Crystal & Space group & Theory & Net spin moment (with spin-orbit coupling) [μB per formula unit] \\
\hline
monoclinic PuTlSbO$_6$ & Cm & DFT (r2SCAN) & 1.89 \\
orthorhombic IrUCsO$_6$ & Imma & DFT (r2SCAN) & 0.21 \\